Compound	Symmetry	Method	Result
Na2O	Pnma	GGA-PBEsol	shear modulus (VRH average) 20.39 GPa; Hill Young's modulus EH 53.15 GPa; νH 0.303; longitudinal sound velocity vl (polycrystalline) 5.269 km s⁻¹; polycrystalline transverse sound velocity 2.800 km s⁻¹
CuAl2NSe2	I-4m2	PET-MAD-S 1.6 (machine-learned potential)	shear modulus (VRH average) 46.00 GPa; Hill Young's modulus EH 120.1 GPa; C11 178.8 GPa; C12 48.41 GPa; C13 81.76 GPa; C33 146.8 GPa